DFT results

[r2SCAN] hexagonal Cr6ScSi6 (P6/mmm): reflectance (λ = 450 nm) = 45 %, reflectance (λ = 550 nm) = 49 %, reflectance (λ = 633 nm) = 49 %, reflectance (λ = 650 nm) = 49 %
[r2SCAN] tetragonal Sc4Ge2O (I4/mmm): N_3d(EF) of Sc in states/(eV·Sc atom) = 0.61, N_4s(EF) of Ge in states/(eV·Ge atom) = 0.004, N_4p(EF) of Ge in states/(eV·Ge atom) = 0.11, N_2p(EF) of O in states/(eV·O atom) = 0.030
[r2SCAN+U] trigonal Ta2CoRa3O9 (P-3m1): electron DOS effective mass = 1.5 m0, effective density of states in the conduction band at 300 K = 4.5e+19 cm⁻³, splitting between the lowest CB and the next like-spin CB = 0.73 eV, hole effective mass = 5.4 m0, valence band DOS mass = 4.7 m0, effective density of states at the valence band edge at 300 K = 2.6e+20 cm⁻³
[r2SCAN] cubic AlMg6O8 (Fm-3m): interband imaginary permittivity ε″ at 0.5 eV = 12, interband imaginary permittivity ε″ at 0.75 eV = 9.1, interband imaginary permittivity ε″ at 1 eV = 3.9, interband imaginary permittivity ε″ at 1.25 eV = 0.53, interband imaginary permittivity ε″ at 1.5 eV = 0.93, interband imaginary permittivity ε″ at 2 eV = 0.44